DFT results

Si dangling bond (backed by two Si and one O) with added H near the interface of HfO2/SiO2 on Si(001), in the silicon, 0.6 Å away from interface 1 with SiO2, top (001) face | HISS (remark: one site in one model; shallow levels aren't counted; a lower structure may be missing) | most stable charge state over the full Si bandgap: 0.00 e
Al/Ir-terminated IrAl(110) with adsorbed AlFI2 | detailed balance with unit sticking on RPBE//rev-vdW-DF2 (remark: the same calculation in rev-vdW-DF2 missed its lab check on binding energies; some starts fell apart, so it may be short-lived) | log10(kd/s⁻¹) for desorption at 200 °C: -3.3 | log10(kd/s⁻¹) for desorption at 300 °C: 0.3 | log10(kd/s⁻¹) for desorption at 400 °C: 2.7
reaction Ru(C2H5)Cp(CO)* → Ru(C2H5)(CO)* + (Cp)* on Ru(10-11) | rev-vdW-DF2 (remark: the barrier may be far too high, as the path may not begin at the reactant's lowest pose; the path may not begin at the reactant's pose) | length of the breaking Ru-C bond in the transition state: 2.43 angstrom | ν_imag of the transition state (magnitude, slab frozen): 88 cm-1 | q_ads(TS), net Bader charge: -0.94 e | ZPE(TS) − ZPE(reactant state): -0.04 eV
initially bare wurtzite ZnO(10-10) slab with 4.5 adsorbed HBr per nm², removal of one surface atom as H2O(g), 1.34 nm² supercell | RPBE//r²SCAN+rVV10 (remark: not checked against measurements; an upper bound) | E_removal (easiest site found, any ligands from the surface): 1.59 eV
the gas-phase dissociative electron attachment e⁻ + AlH(NMe3) → Al(NMe3) + H⁻ | r²SCAN-D4//ωB97X-D3(BJ) (remark: not checked against measurements) | thermodynamic energy threshold E_thr at 0 K: 2.31 eV
surface step CH3C* + O* → CH2C* + OH* on the (0001) face of cobalt | RPBE//rev-vdW-DF2 | Ea relative to separately adsorbed reactants: 1.43 eV
HfO2:Dy (18.8 cat%) in the monoclinic P21/c phase with compensating V_O on 4.69% of sites, fully relaxed, single Hf26Dy6O61 SQS | LDA (remark: not checked against measurements) | shortest axis of the pseudocubic unit cell: 5.128 angstrom | length of the middle pseudocubic axis: 5.160 angstrom | longest cell edge in the pseudocubic setting: 5.261 angstrom
gaseous RhO(OH)2⁻, singlet, anion of: dihydroxooxorhodium | ωB97X-D3(BJ) (remark: a ground state's spin is unsure) | distance from the Rh centre to the nearest ligand O atom: 1.702 angstrom | longest Rh(center)–O(ligand) distance: 1.929 angstrom | smallest O–Rh–O bond angle: 118 deg | widest angle at rhodium between two Rh–O bonds: 123 deg
gas-phase reaction Cu(hfac)2(C2H4) → Cu(hfac)2 + C2H4, hfac: hexafluoroacetylacetonato | PBE0-D3(BJ) (remark: a ligand is only loosely held) | initial-state Cu-C bond length for the ligand that is lost: 2.869 angstrom | Σ(Wiberg-Mayer bond orders) to the leaving ligand: 0.06 | Bader charge of the leaving ligand in the reactant: 0.05 e | unrelaxed electronic dissociation energy: 35 kJ mol⁻¹
the gas-phase dissociative ionization e⁻ + BuPO3H2 → nBu⁺ (rearranged) + PO(OH)2 + 2 e⁻, parent molecule: butylphosphonic acid | r²SCAN-D4//ωB97X-D3(BJ) (remark: not checked against measurements) | thermodynamic energy threshold E_thr at 0 K: 10.62 eV
electron-induced heterolysis SiH2(OH) → SiH2⁺ + OH⁻ in the gas phase | B2GP-PLYP-D3(BJ)//ωB97X-D3(BJ) (remark: not checked against measurements) | thermodynamic energy threshold E_thr at 0 K: 11.46 eV
Ir (space group Fm-3m), under a constant hydrostatic pressure of 4 GPa, in tension along [100], other stresses relaxed, stress and strain counted from the hydrostatic state | PBEsol (remark: not checked against measurements; in r2SCAN an instability sets in before the peak) | tensile σ_ideal (first true-stress peak): 56.0 GPa | engineering tensile strain at peak stress: 27.5 %
non-crystalline In–Ga–Zn oxide with [In]:[Ga]:[Zn] = 2:1:2, In atom (bonded to 5 O; 2.50 Å from the defect) at an O vacancy holding one H (charge +1; as H on metal; the missing O was bonded to 3 In and 1 Ga; nearest metals Ga at 1.8 Å, In at 2.4 Å, In at 2.5 Å, In at 2.5 Å and Ga at 3.6 Å) | r2SCAN (remark: not checked against measurements; a learned potential made the glass; without the cell's charged background, about 0.2 eV higher per unit of positive charge; with the core hole its sign may differ) | In 1s XPS binding energy shift (initial-state approximation) referenced to the mean of all In sites in the defect-free film: 0.36 eV | initial-state chemical shift of the In 1s XPS binding energy from the same atom's defect-free value: 0.09 eV
amorphous SiO2 with 4.1 OH groups/nm², Hf atom (in C5H5Hf; bonded to 5 C, and to 3 O of the surface) of the adsorbed product of the step O-H* + (O)2Hf(C5H5)(NMe2)* → (O)3Hf(C5H5)* + HNMe2 (earlier: HfCp(NMe2)3 binds at O-H and loses NMe2 as HNMe2, then the grafted group loses NMe2 as HNMe2 to another O-H), surface concentration Γ = 0.69 nm⁻² | HSE06 ΔSCF on r²SCAN+rVV10 geometries (remark: not checked against measurements; one small patch, and a learned potential made the glass; the surface is metastable, as it has a lower form; the product may have lower forms; less sure for a transition metal in a compound) | Hf 4f7/2 core-level shift relative to Hf bonded to 3 N and 5 C in gas-phase HfCp(NMe2)3: 2.32 eV
sapphire (aluminium oxide), Si(Al)-Si(Al) complex, charge -2, atom: O with 1 Si at 1.64 Å and 2 Al at 1.84 to 1.85 Å, 1.6 Å from the defect | r2SCAN (remark: leaves out electrons in basins with no nucleus) | QTAIM atomic charge of O in the ground state: -1.66 e | shift in the QTAIM atomic charge of O from its value in the defect-free crystal: 0.01 e
elementary step CH2NH2* → CHNH2* + H* at the Al/Co-terminated (110) surface of CoAl | harmonic transition-state theory on r²SCAN+rVV10//rev-vdW-DF2 (remark: the same calculation in rev-vdW-DF2 missed its lab check on barriers; the slab's lower magnetic state isn't used) | log10(k1/s⁻¹), forward step, T = 200 °C: 11.6 | log10(k1/s⁻¹), forward step, T = 300 °C: 11.9 | log10(k1/s⁻¹), forward step, T = 400 °C: 12.2 | log10 of the reverse reaction rate per site in s⁻¹ at unit coverages and 300 °C: 6.9
Re2Al (space group I4/mmm), 0.2 atomic percent excess aluminum | RPBE + dilute-defect thermodynamics (remark: the same calculation in r2SCAN missed its lab check on diffusion in compounds) | total effective activation energy (vacancy formation plus migration) for diffusion perpendicular to the c axis by Al vacancies at 300 °C: 6.47 eV | Ea = E_f + Em for diffusion in the ab plane mediated by Al antisite-vacancy pairs at 300 °C, effective value: 3.27 eV | Ea = E_f + Em for diffusion in the ab plane mediated by Re antisite-vacancy pairs at 300 °C, effective value: 9.07 eV
polar Pca2₁ phase of Hf0.5Zr0.5O2 with 6.25 cat.% Ca and compensating vacancies on 3.12% of O sites, zero stress, single Hf15Zr15Ca2O62 SQS, homogeneous polarization switching via Pbcm, O ions crossing the cation planes | r²SCAN+rVV10 | average anion displacement during polarization switching, measured against the cations: 0.703 angstrom | average effective charge carried by an anion during switching: -1.99 e
second transition state in the aqueous cleavage of the Si-Si bond of Si(OH)3-SiH2OH (a cluster model of silicon) by water, 3 further explicit waters, in pure water, associative path; at this point: H transfer | ωB97M-V/SMD//B3LYP-D4 | WBI of the Si–Si bond to the leaving group: 0.84 | intrinsic atomic orbital partial charge on the central silicon atom: 1.49 e | IAO-derived partial atomic charge on the Si being displaced: 0.74 e
nickel monoaluminide (NiAl) (space group Pm-3m), point defect O(i), a further low-energy position, O adjacent to 3 Al and 2 Ni, 1.47 Å off the closest undisplaced Ni site | r2SCAN (remark: rough, from a coarse k-mesh) | V_rel: 9.9 Å^3
cubic gallium(III) arsenide, point defect As(Ga), spin magnetic moments of 0 and 1 μB in charge states +2 and +1, respectively | HISS (remark: from an extrapolated curve; such barriers missed their lab check, and real ones can be far lower) | classical barrier for electron capture at charge state +2 (configuration-coordinate diagram): 1.07 eV
gas-phase reaction [Sb(OiPr)3]2 → 2 Sb(OiPr)3 | ωB97M(2)//PBE0-D3(BJ) (remark: not checked against measurements) | dissociation enthalpy ΔH at 298 K: 59.8 kJ mol⁻¹
an isolated pair of neutral Rh and Pt atoms, lowest electronic state found, classical scattering by the repulsive part of the potential, by centre-of-mass energy | scalar-relativistic CCSD(T) (remark: not checked against measurements) | σm at 100 eV: 5.09 Å²
Al7BN8 (space group Cm), point defect C(B), atomically ordered alloy | r2SCAN | shortest C–N separation, defect charge +1: 1.42 angstrom | off-centre displacement of the C atom at charge +1: 0.50 angstrom | shortest C–N separation, defect charge 0: 1.48 angstrom | off-centre displacement of the C atom at charge 0: 0.48 angstrom | shortest C–N separation, defect charge -1: 1.55 angstrom | off-centre displacement of the C atom at charge -1: 0.97 angstrom
the aqueous reaction CH3C(O)OOH + SiH3F → CH3COOH + SiH2F(OH), undissociated molecules at 1 mol/L in pure water, no explicit solvent | PBE0-D3(BJ)/SMD//B3LYP-D4 (remark: checked against only a few measurements) | G(products) − G(reactants) at 25 °C: -438.0 kJ mol⁻¹
acetone adsorbed on bare NiSi(010), in the setting Pnma, whose b is the shortest axis, intact molecule, surface coverage 0.89 nm^-2 | r²SCAN+rVV10 (remark: the thin slab distorts; the surface is metastable, as it has a lower form) | length of the shortest adsorbate-to-surface C-Si bond: 2.00 angstrom | length of the shortest adsorbate-to-surface O-Si bond: 1.66 angstrom | largest-magnitude change in C-O bond length on adsorption (signed): 0.244 angstrom | maximum adsorption-induced C–C bond length change: 0.012 angstrom
non-crystalline In–Ga–Zn oxide with [In]:[Ga]:[Zn] = 2:1:1, O atom (bonded to 2 In and 2 Ga at 1.92 to 2.29 Å), defect-free quenched configuration #7 | HSE06 on r²SCAN geometries (remark: such values missed their lab check; a learned potential made the glass) | C_Q(¹⁷O): 2.12 MHz
an isolated pair of neutral V and Ir atoms, lowest electronic state found, relative to the separate atoms | scalar-relativistic LDA (remark: not checked against measurements) | interaction potential at an internuclear distance of 0.3 Å: 9832.3 eV | interaction potential at an internuclear distance of 0.35 Å: 6555.9 eV | interaction potential at an internuclear distance of 0.4 Å: 4466.8 eV | interaction potential at an internuclear distance of 0.45 Å: 3124.6 eV | interaction potential at an internuclear distance of 0.5 Å: 2246.1 eV | interaction potential at an internuclear distance of 0.6 Å: 1228.3 eV
tantalum metal (Ta) (space group Im-3m), (112)[-1-11] shear superimposed on a constant hydrostatic tensile stress of 2 GPa, other stress components relaxed, stress and strain relative to the hydrostatic state | r2SCAN (remark: not checked against measurements; approximate; only a few wavevectors were tested) | ideal strength (true stress, limited by phonon instability): 5.79 GPa | critical engineering shear strain γc for the first lattice instability: 15.9 %
parallel bilayer of SnS2 on GaSe midway between AbbA BcA and AbbA CaB stacking, atomic planes listed from the bottom, A/B/C for anions, layers strained to share one in-plane unit cell | HSE06-D3(BJ) on r²SCAN+rVV10 geometries (remark: not checked against measurements) | potential step ΔV (upper minus lower vacuum): -26.3 mV
SiH3OC(CH3)(CHC(CH3)(O)) adsorbed on Co/Si-terminated CoSi2(110) | r²SCAN+rVV10//rev-vdW-DF2 (remark: the same calculation in rev-vdW-DF2 missed its lab check; a lower, chelated state may have been missed; some starts fell apart, so it may be short-lived) | adsorption energy ΔE_ads (exothermic negative): -2.04 eV | formation energy w.r.t. CH4(g) + H2O(g) + SiH4(g) + H2(g): 3.79 eV
a-Si3N4 with an areal density of 4.3 per nm² for NH2 and 4.3 per nm² for NH, reaction N-H* + PCl3 → N-PCl2* + HCl, surface cell area 1.16 nm² | ωB97M-V//r²SCAN+rVV10 (remark: not checked against measurements; its edge-sharing tetrahedra may be unusually reactive; one patch of a glass that a learned potential made; the adsorbed by-product has given its proton to another atom; the slab has a lower form) | reaction energy from the separated reactants to the adsorbed products: -2.05 eV | gaseous product desorption energy: 1.26 eV